Simulation summary

tetragonal Re3P (space group I-42m, No. 121)
functional: MACE-MPA-0 (machine-learned potential)
formation energy from the elements: -0.1 eV per atom